First-principles data

At the transition-state theory on rev-vdW-DF2//r²SCAN+rVV10 level, the reaction Mo(cht)(CO)3 → C10H7MoO3* + H* (by C-H scission; Mo(cht)(CO)3 = tricarbonyl(cycloheptatriene)molybdenum) on bare W(110) (1.13 nm² cell, gas at 10 Pa) (remark: this method missed its lab check on sticking probabilities) shows a log10 of the reverse rate constant in s⁻¹ at 250 °C of 3.4 and a log10 of the reaction probability per surface collision at 250 °C of 0.0.